## rhombohedral YTiAs₂ (R3̄m, #166)
r2SCAN meta-GGA results
mean Bader charge on yttrium atoms: 1.74 e
mean Bader charge on titanium atoms: 1.51 e
mean Bader charge on arsenic atoms: -1.63 e

## hexagonal Mg₃Rh₃CuZn₂ (P6̄2m, #189)
r2SCAN meta-GGA results
400–700 nm absorption cross section per volume of a sphere in water in the small-particle limit: 19 μm²/μm³
700–1350 nm absorption cross section per volume of a sphere in water in the small-particle limit: 5.4 μm²/μm³

## monoclinic C₁₀H₇FN₂O₂ (P2₁, #4)
r2SCAN+rVV10 results
per-atom electron population of the occupied N(2p) states: 3.7
barycentre of the filled part of the N 2p band referenced to the valence band edge E_v: -6.13 eV
per-atom electron population of the occupied F(2p) states: 5.2
barycentre of the filled part of the F 2p band referenced to the valence band edge E_v: -6.19 eV

## monoclinic RhAu₃Zn₆ (P2₁/m, #11)
r2SCAN meta-GGA results
electronic DOS at the Fermi energy: 0.26 per eV per atom

## Sr2CrUO6 (P21/c)
r2SCAN+U results
electric field gradient (EFG) V_zz at strontium nuclei: -4.19 ×10²¹ V/m²
quadrupole asymmetry parameter for strontium: 0.54
absolute value of the nuclear quadrupole coupling constant of strontium: 30.9 MHz
frequency of the uppermost Sr NQR line: 5.03 MHz
electric field gradient (EFG) V_zz at chromium nuclei: -0.143 ×10²¹ V/m²
quadrupole asymmetry parameter for chromium: 0.51

## monoclinic YVW₂O₈ (P2/c, #13)
r2SCAN+U results
V-site μ_spin magnitude (incl. SOC): 1.61 Bohr magnetons
W-site μ_spin magnitude (incl. SOC): 0.41 Bohr magnetons
total spin magnetic moment with spin-orbit coupling: 3.96 μB per formula unit

## orthorhombic Ni₂RhTe₄ (Imma, #74)
r2SCAN meta-GGA results
per-atom electron population of the occupied Te(5p) states: 4.2
E_F-referenced center of mass of the occupied Te 5p partial DOS: -3.78 eV

## cubic KLi₄Cu₃F₁₂ (Im3̄, #204)
r2SCAN meta-GGA results
shortest Cu–F distance: 1.85 Å
shortest Li–F distance: 2.02 Å
shortest K–F distance: 2.73 Å

## tetragonal Co₃Pt₅ (P4/mmm, #123)
r2SCAN meta-GGA results
plasma energy: 6.61 eV
√⟨v_F²⟩: 5.90 ×10⁵ m/s
ρλ: 7.83 ×10⁻¹⁶ Ω m²
minimum plasma frequency: 4.97 eV
largest principal value of ω_p: 7.30 eV
figure of merit ρλ along the optimal transport axis: 6.24 ×10⁻¹⁶ Ω m²

## monoclinic MgTa₂(P₂O₇)₃ (P2₁/c, #14)
r2SCAN meta-GGA results
ΔE(VB1–VB2): 0.00 eV

## tetragonal NaZnAs (P4/nmm, #129)
r2SCAN meta-GGA results
m_e* (∥ ab): 0.17 m0
electron effective mass along the c axis: 5.5 m0

## monoclinic K₂SrCaF₆ (P2₁/c, #14)
r2SCAN meta-GGA results
E_hull: 35 meV/atom
E_coh: 4.77 eV/atom
mass per unit volume: 3.00 g cm⁻³

## orthorhombic Sc₃Ir₄Al (Pmmm, #47), Ir-193 Moessbauer spectrometry
r2SCAN meta-GGA results
average Mössbauer isomer shift (IS) referenced to iridium metal: 0.57 mm/s

## LiP (P212121)
r2SCAN+SOC results
r2SCAN band gap with spin-orbit coupling: 1.25 eV

## monoclinic Li₃PaNp₂Te₆ (C2/m, #12)
r2SCAN+rVV10 results
site-projected magnetic moment of Pa: 1.38 Bohr magnetons
site-projected magnetic moment of Np: 3.91 Bohr magnetons

## monoclinic C₁₃H₁₁N (P2₁, #4)
r2SCAN+rVV10 results
electric field gradient (EFG) V_zz at nitrogen nuclei: -8.99 ×10²¹ V/m²
quadrupole asymmetry parameter for nitrogen: 0.11
absolute value of the nuclear quadrupole coupling constant of nitrogen: 4.44 MHz
frequency of the uppermost N NQR line: 3.46 MHz